formula; space group; system; functional; remark; result
Sn4PbZnSe6; C2/m, #12; -; MACE-MPA-0 (machine-learned potential); -; cell volume per atom 26.8 Å3/atom
C18H12N4; P-1, #2; at 1 GPa; r2SCAN+D3(BJ); doubtful; hole effective mass (harmonic mean over directions) 0.624 m_e